Computed values

formula & symmetry & system & method & remark & result \\
\hline
RhSi & Pnma, #62 & V_Si–Br complex, 6 Rh and 4 Si around the Br atom, energy to form the vacancy counted, Br2 gas as the Br source, removed Si placed in a pure Si reservoir & r²SCAN & not checked against measurements & heat of solution without zero-point correction 3.36 eV; ZPE-corrected solution energy 3.38 eV \\
TaN & P-62m, #189 & In interstitial & r²SCAN & not checked against measurements; may not be converged with the cell's size; it pushes an atom of N off its site & solution energy of In relative to bulk In 12.03 eV \\